r²SCAN+rVV10 predicts that antipolar orthorhombic (Pbca) ZrO2 with Si on 6.25% of the cation sites and Ce on 6.25% of the cation sites (stress-free, one quasi-random Zr28Si2Ce2O64 cell) has an effective coordination of O atoms of 3.1 and a mean bond distance of O to its bonded neighbours of 2.096 angstrom. ωB97M-V/SMD//B3LYP-D4 gives the second transition state for Si-N bond cleavage in the silicon nitride cluster model Si(OH)3-NHSiH3 by H3PO4 in water (6 further explicit waters, etchant at 1 mol/L, associative path; at this point: Si-N breaks) a Wiberg index of the scissile Si–N bond to the leaving group of 0.16, a q_IAO(central Si) of 1.89 e and a charge of the departing N atom in the intrinsic atomic orbital basis of -0.99 e. G0W0@ωB97X-D3(BJ)//ωB97X-D3(BJ) predicts that gaseous PH2(NiPr2) (name: (diisopropylamino)phosphine) has an ionisation energy of occupied level 1, counted from the highest, degenerate levels grouped of 8.4 eV, an ionisation energy of occupied level 2, counted from the highest, degenerate levels grouped of 9.4 eV, an ionisation energy of occupied level 3, counted from the highest, degenerate levels grouped of 11.6 eV, an ionisation energy of occupied level 4, counted from the highest, degenerate levels grouped of 12.1 eV, an ionisation energy of occupied level 5, counted from the highest, degenerate levels grouped of 12.6 eV and an ionisation energy of occupied level 6, counted from the highest, degenerate levels grouped of 12.9 eV. r²SCAN on HSE06 geometries predicts that a carbon–silicon defect pair (C_{N}–Si_{Al}) in w-aluminum nitride (charge +1, spin 1/2, about Cs symmetry, nucleus: Si with 3 N at 1.78 Å and 1 C at 1.82 Å, part of the defect, 1.82 Å from the atom with the most spin) has a net unpaired spin inside the atomic Voronoi polyhedron of 0.002 electrons. PBEsol ΔSCF on r²SCAN+rVV10 geometries gives a C atom (bonded to 3 H and C; one of 2 alike) of intact adsorbed Hf(MeCp)2Me(OMe) on amorphous SiO2 with 4.1 F per nm² (coverage 0.69 per nm²) (remark: not checked against measurements; one small patch, and a learned potential made the glass; the surface is metastable, as it has a lower form; partly dissociated, with a bond stretched by over 18%) a core-level C 1s binding-energy shift (relative to C bonded to 3 H and C in gaseous Hf(MeCp)2Me(OMe)) of 0.17 eV. DFT-HSE06 gives interstitial N in HfZrO4 (Pc) (net spin 0 μB at charge +5 and 1 μB at charge +4, in a metastable form at charge +4) (remark: one charge is never the lowest (negative U); an unsure charge correction; a lower structure may be missing; such energies were too low in their lab check) a classical (Franck-Condon) emission energy for radiative electron capture at charge +5 of 0.54 eV. optB88-vdW//rev-vdW-DF2 predicts that the reaction Ir(C2H4)2(Cp)* → Ir(C2H4)2* + (Cp)* on Ir(111) precovered with 5.6 NH per nm² (supercell area of 1.61 nm²) (remark: the same calculation in rev-vdW-DF2 missed its lab check on clean surfaces' barriers; the layer rearranges into a lower form than its reference; counts from the reactant's rearranged layer; the search may have missed a lower arrangement of the layer; a lower path, on which other bonds change too, may exist; the saddle is mainly another motion than the bond's breaking) has a transition-state energy relative to the adsorbed reactant of 1.72 eV. PBEsol on r²SCAN geometries gives interstitial beryllium (Be_{i}) in trimolybdenum silicide (Mo3Si) (Pm-3n, No. 223) (remark: not checked against measurements) a solution energy of Be relative to bulk Be of 4.51 eV. rev-vdW-DF2//r²SCAN+rVV10 predicts that the reaction SnBr* + F* + HBr(g) → SnBr2* + HF(g) at a top Sn atom (originally bonded to 6 F) on SnF4 surface with (001) orientation (1.65 nm² supercell) (remark: not checked against measurements; a state may be metastable) has an energy change on ligand uptake of 0.48 eV. DFT-r2SCAN gives a zinc–hydrogen defect pair (Zn_{Ga}–H_{i}) in ZB gallium arsenide (q = 0, C3v) a H-As bond distance at the defect in the 64-site cell with one k-point of 1.516 angstrom and a total spin moment m_spin of 0 Bohr magnetons. DFT-HSE06 gives Mg on Ga's site with added H near the interface of pseudomorphic Al0.25Ga0.75N on GaN(0001) (3.7 Å into the GaN from interface 1, the Ga face, (0001), of GaN against Al0.25Ga0.75N) (remark: one site in one model) a net spin magnetic moment in charge state 0 of 0.00 Bohr magnetons. RPBE on r²SCAN geometries predicts that Nb on Si's site in ZrSi2 (Cmcm) (the lowest of the inequivalent sites) (remark: not checked against measurements) has a Nb impurity formation energy, referenced to bulk Nb and bulk Si of 1.36 eV. r²SCAN on HSE06 geometries gives a tantalum–hydrogen defect pair (Ta_{Hf}–H_{i}) in polar orthorhombic hafnia (Pca21, No. 29) (charge -1, spin 1/2, about C1 symmetry, nucleus: O with 1 Ta at 2.13 Å and 3 Hf at 2.19 to 2.25 Å, 2.13 Å from the atom with the most spin) (remark: the electron may be partly the host's own) a ¹⁷O nuclear quadrupole coupling e²Qq/h of 1.73 MHz and a net unpaired spin inside the atomic Voronoi polyhedron of 0.036 electrons. DFT-r2SCAN gives vacancy-assisted vanadium migration in OsAl (Pm-3m, No. 221) (replacing aluminum, with an aluminum-site vacancy as its partner) (remark: not checked against measurements; a lower, disordered structure isn't counted; in the lowest pair an atom of Os has filled the Al vacancy and left its own site empty) a solute–vacancy binding energy (positive = attractive) of -0.02 eV. r²SCAN-D4//ωB97X-D3(BJ) predicts that the gas-phase formation of MoO2(OOH)F and HF from MoO2F2 and H2O2 by protonolysis (remark: the same calculation in ωB97M-V missed its lab check on activation energies) has an enthalpy of activation at 298 K (singlet pathway, from separated reactants) of 7.6 kJ/mol. DFT-PBEsol predicts that the band of the O-H stretch of hydrogen-bonded OH bonded to Ga and In (one mode per cell) at the reacting site after the step O-H* + HfCl4 → O-HfCl3* + HCl on amorphous InGaZnO4 surface with 6.9 OH groups per nm² (1.2 nm² surface cell) (remark: not checked against measurements; one small patch, and a learned potential made the glass; the product may have lower forms) has an IR band intensity per simulation cell (electric field along the surface normal) of 19 km/mol. r²SCAN on HSE06 geometries predicts that an indium–chromium defect pair (In_{Si}–Cr_{i}) in diamond cubic silicon (Fd-3m, No. 227) (charge 0, spin 5/2, about C3v symmetry, nucleus: Si with 4 Si at 2.32 to 2.36 Å, 4.82 Å from the atom with the most spin, mean of 3 alike) (remark: the isotropic part lacks core polarization) has a Fermi-contact hyperfine coupling a for silicon-29 of -6.68 MHz and an axial spin-dipolar term b of the ²⁹Si A-tensor (A∥ = a_iso + 2b) of -0.39 MHz. r²SCAN + one-dimensional multiphonon theory with HSE06 coupling predicts that a boron–silicon defect pair (B_{Si}–Si_{N}) in β-silicon nitride (3-fold Si-coordinated N site, mean distance 1.73 Å, total magnetic moment 0 μB for q = 0 and 1 μB for q = -1) (remark: the same atoms are lower as another defect; one charge is never the lowest (negative U); such values missed their lab check badly, and real capture can be far faster) has a direct multiphonon-emission cross section for conduction-band electron capture at 300 K, q = 0 of 3.6e-14 cm². PBEsol ΔSCF on r²SCAN+rVV10 geometries predicts that a C atom (in C2H6GaO3; bonded to 3 H and O) of the adsorbed product of the step O-GaMe2* + O3 → O-GaMe(OOOMe)* (earlier: GaMe3 binds at O-H and loses Me as CH4) on hydroxylated β-Ga2O3(010) (5.8 terminal OH/nm², 5.8 bridging OH/nm²) (adsorbate coverage of 0.73 per nm²) (remark: its lab check passed, but had no case like this; the product may have lower forms) has an E_B(C 1s) (adsorbate-free surface E_vac = 0, calibrated to one experimental line) of 291.03 eV. RPBE-D3//r²SCAN+rVV10 gives WCl5 adsorbed on monolayer WS2 (freestanding) (adsorbed without dissociation, 0.72/nm²) (remark: not checked against measurements) a ΔE_ads (negative means binding) of -0.57 eV. r²SCAN with a full core hole predicts that an O atom (neighbours Zn at 1.92 Å (which has 4 O), Zn at 1.94 Å (4 O), Zn at 1.97 Å (5 O), Zn at 1.98 Å (4 O)) in amorphous In-Ga-Zn oxide (In:Ga:Zn = 2:1:3) (defect-free, quenched sample 7, 1 eV broadening, energy scale calibrated to ZnO's measured peak) (remark: such values missed their lab check; a learned potential made the glass) has an oxygen K-edge photoabsorption onset (defined by σ reaching 0.25 Mb) of 532.07 eV, a normalized first moment of the O K-edge XAS spectrum over 528–548 eV of 539.00 eV, an oxygen K-edge absorption peak energy (1st of 3 peaks) of 534.1 eV, an energy position of oxygen K-edge XANES peak 2 of 3 of 538.0 eV and an O K-edge absorption peak energy (3rd of 3 peaks) of 539.7 eV. harmonic transition-state theory on r²SCAN+rVV10//rev-vdW-DF2 gives the reaction dmap* → CH3N(CH3)CH2C(CH3)O* + H* on Ni-terminated δ-Ni2Si(100) (axes b < a < c) precovered with 15.3 Si per nm² (1.05 nm² cell, dmap: 1-dimethylamino-2-propoxide) (remark: the same calculation in rev-vdW-DF2 missed its lab check on clean surfaces' barriers; the surface itself rearranges; a structure isn't fully relaxed) a log₁₀(k_−1/s⁻¹), reverse step, per site with θ = 1 for each reacting adsorbate, T = 300 °C of 0.2. DD-PBE0 on HSE06 geometries gives a silicon–hydrogen defect pair (Si_{Ge}–H_{i}) in α-germanium (at the measured lattice, charge 0, spin 1/2, about C3v symmetry, nucleus: Si with 1 H at 1.59 Å and 3 Ge at 2.37 to 2.38 Å, part of the defect, 3.32 Å from the atom with the most spin) (remark: this charge is never the stable one; probably depends on the cell's size; the isotropic part lacks core polarization) a Fermi-contact hyperfine coupling a for silicon-29 of -82.4 MHz and an axial spin-dipolar term b of the ²⁹Si A-tensor (A∥ = a_iso + 2b) of -11.3 MHz. DFT-HSE06 predicts that a substitutional chlorine impurity (Cl_O) in an amorphous oxide of In and Ga in the atomic ratio 2:1 (original local environment of the O site: 2 Ga at 1.85 and 2.23 Å, 2 In at 2.17 and 2.18 Å) (remark: a learned potential made the glass; not checked against measurements; one site in one model) has a Fermi level, counted upwards from the conduction band minimum, at which the ion takes two electrons and parts into a neutral O vacancy and a distant ion (charge +1) of 0.52 eV. r²SCAN+rVV10 gives the band of the O-H stretch of hydrogen-bonded OH bonded to Hf and two La (one mode per cell) at the reacting site before the step O-HfCl3* + H2O → O-HfCl2(OH)* + HCl (earlier: HfCl4 binds at O-H and loses Cl as HCl) on hydroxylated hexagonal La2O3(0001) surface with 10.0 OH/nm² (1.2 nm² surface cell) (remark: such values missed their lab check in r2SCAN+rVV10; one of several forms of this termination) a vibrational frequency in the harmonic approximation of 3609 cm⁻¹ and a harmonic freq. (deuterated, H → D) of 2627 cm⁻¹. DFT-r2SCAN gives an added Ge atom in a-Ta75Si25 (relaxation started from the biggest holes in the network, averaged over sites) (remark: a learned potential made the glass) a QTAIM charge of Ge at the equilibrium position of -1.05 e, a Bader volume of Ge at rest of 17.1 Å³, a magnetic moment of Ge at rest of 0 Bohr magnetons and a distance from Ge to its nearest neighbor at rest of 2.44 angstrom. r²SCAN+rVV10 on rev-vdW-DF2 geometries gives an ordered monolayer of the amine C18H39N (R-NH2 → RNH2*, R = octadecyl) on clean RuAl(110) surface (Γ = 3.19 molecules nm⁻², 2/cell) (remark: not checked against measurements; r2SCAN+rVV10's magnetism here may be an artefact) an average reaction energy per adsorbate (uncoated surface and gas as reference, negative = favourable) of -2.76 eV and a WF of the uncoated surface of 4.82 eV. DD-r²SCAN gives a germanium–magnesium defect pair (Ge_{Al}–Mg_{Al}) in alpha-aluminum oxide (R-3c, No. 167) (charge-state-specific ground-state geometry) (remark: the pair may not be bound; its two charges lie on unlike sites or axes; not checked against measurements) a (-2/0) thermodynamic transition level above the valence band edge of 7.56 eV, a ∂(ε(0/-2) − E_VBM)/∂P of 38 meV/GPa and a linear pressure coefficient of E_CBM − ε(0/-2) of 12 meV/GPa. r²SCAN+rVV10 gives the reaction Si-Si + CH3OH → Si-OCH3 + H-Si of one molecule with one Si-Si bond in a-SiC:H (42 at.% H, Si40C44H60) (at one 2.38 Å bond picked as typical, with the attacked Si bonded to 3 C and 1 Si, and the leaving Si to 3 C and 1 Si at angles of 97°, 109° and 115° to the bond, before the molecule comes) (remark: the glass is a bond-switching model) an attacked-Si Bader charge of 2.13 e and a QTAIM charge of the leaving Si atom of 2.03 e. ωB97M-V/C-PCM//B3LYP-D4 predicts that the aqueous-phase reaction of OH⁻ and N(CH3)4⁺ with the silicon cluster model SiF3-SiH3 that breaks the Si–Si bond (associative alternative to the most favorable pathway found, 1 M etchant as a preformed complex, 3 added explicit waters) (remark: this method missed its lab check; rough, as a constrained structure stands in for a saddle) has a Gibbs free energy barrier at 25 °C (largest rise from the reactants or any preceding minimum) of 76.7 kJ/mol. DFT-r2SCAN predicts that cleavage along a (001) plane doped with W at Mo sites in molybdenum disilicide (MoSi2) (I4/mmm, No. 139) (C11b structure, 2.44 W per nm² or 1 per 4 primitive cells of the plane, charge-neutral cell, cleaved between atomic planes 1.33 Å apart, Si-terminated on both sides, W at the relaxed surface after cleavage) has a WF (of the face with W) of 4.6 eV. HISS predicts that an O vacancy with added 2 H near the interface of SiO2 on GaN(1-100) (0.7 Å into the amorphous SiO2 from interface 1) (remark: one site in one model; includes a wider rearrangement of the stack; not checked against measurements) has a passivation reaction energy relative to H2 molecules, with the Fermi level at GaN midgap (negative if exothermic) of -1.20 eV.